When F in place of N at the 180° domain wall on (21-30) in wurtzite GaN (an IDB* with a kink every 2½ cells, whose step moves those kinks, charge +2, one defect per 87 Å² of wall) is calculated with r2SCAN on r2SCAN+rVV10 geometries (remark: not checked against measurements), the domain-wall motion barrier without the defect, for the same wall area is 1.135 eV.